Within r2SCAN on HSE06 geometries, a pair made of a P-on-Si substitution and an As-on-Si substitution in alpha-quartz SiO2 (charge +1, spin 1/2, about C1 symmetry, nucleus: O with 1 Si at 1.65 Å and 1 As at 1.78 Å, 1.78 Å from the atom with the most spin) (remark: this charge is never the stable one) is found to have a quadrupole coupling eQVzz/h of ¹⁷O of -6.21 MHz and a net spin on the atom (in its Voronoi cell) of 0.235 electrons.
Within r²SCAN, RuAl (Pm-3m) (in hydrostatic tension) (remark: run without spin, though a magnetic state lies lower at the highest stress; past the first instability in r2SCAN) is found to have a distance between the Ru-Al neighbours that the load stretches most (at 12% mean linear strain) of 2.891 Å, a distance between the Ru-Al neighbours that the load stretches most (at 14% mean linear strain) of 2.943 Å, a distance between the Ru-Al neighbours that the load stretches most (at 16% mean linear strain) of 2.995 Å, a distance between the Ru-Al neighbours that the load stretches most (at 18% mean linear strain) of 3.046 Å and a distance between the Ru-Al neighbours that the load stretches most (at 20% mean linear strain) of 3.098 Å.
Within HSE06 (partly with r2SCAN force constants) + T-matrix and Boltzmann transport, a S-on-C substitution in zinc blende SiC (1E20 defects/cc, defect charge +2, free-carrier scattering off) (remark: the same calculation in r2SCAN missed its lab check on dopants that give free carriers; may not be converged in the phonon mesh) is found to have a lattice thermal conductivity at 300 K (with only the defect's mass change) of 414 W/(m K).
A La-on-Zn substitution in zinc blende ZnSe was studied in r2SCAN with HSE06 band edges (remark: this method missed its lab check), where its highest stable charge equals 1 e and its lowest stable charge equals 0.00 e.
Within r2SCAN-D4/SMD//B3LYP-D4 with no outer waters and a literature proton hydration energy, the aqueous half-reaction [Cu(H2NSO3)(H2O)5]⁺ + e⁻ ⇌ [Cu(H2NSO3)(H2O)3] + 2 H2O (ligand, in any protonation state: sulfamate) (remark: the same calculation in ωB97M-V/SMD missed its lab check; the method's mean absolute error on like measurements is 0.26 V) is found to have a standard reduction potential vs SHE of 0.31 V.
Within transition-state theory on rev-vdW-DF2//r2SCAN+rVV10, the etch step Cl2(g) → Cl (held as an anion, near the surface but with no covalent bond to it) + Cl (on the site's own Si and its neighbour Si), with the surface's Si-Si (the named bond) parted (the first reaction of Cl2 near the Si-Si dimer bond of (*Si)2(*SiCl)SiCl) on Si(100)-(2×1), with one Cl on each dimer atom (1.18 nm² cell) (remark: r2SCAN+rVV10 missed its lab check on barriers; another bond may react more easily) is found to have a log10 of the rate of crossing the barrier in s⁻¹ (from the gas at 1 Torr, per free site, 25 °C) of -5.0, a log10 of the rate of crossing the barrier in s⁻¹ (from the gas at 1 Torr, per free site, 250 °C) of -1.8, a log10 of the rate of crossing the barrier in s⁻¹ (from the gas at 1 Torr, per free site, 600 °C) of 0.1, a log10 of the rate constant of crossing the barrier in s⁻¹ (from the adsorbed state, 25 °C) of 2.3 and a log10 of the rate constant of crossing the barrier in s⁻¹ (from the adsorbed state, 250 °C) of 6.2.
Within LAK on r2SCAN geometries, a Ga atom (bonded to 4 O; 3.56 Å from the defect) at interstitial H (charge -1; as a hydroxyl; nearest metals Ga at 2.5 Å, Ga at 2.6 Å, Ga at 2.9 Å, Ga at 3.0 Å and Zn at 3.2 Å) in amorphous In-Ga-Zn-O (In:Ga:Zn = 1:2:1) (remark: such values missed their lab check; a learned potential made the glass; metals trap two of the electrons, and in HSE06 such forms are almost never as stable as charge +1) is found to have a quadrupole coupling C_Q of ⁷¹Ga of 14.2 MHz.
Within optB88-vdW//rev-vdW-DF2, the reaction Ru(cyclo[CH2CHCHCHCHCH])(cymene)* → Ru(cymene)* + cyclo[CH2CHCHCHCHCH]* on Ru(10-15) (cymene: p-cymene) (remark: the same calculation in rev-vdW-DF2 missed its lab check) is found to have an activation barrier from the adsorbed reactant of 0.30 eV.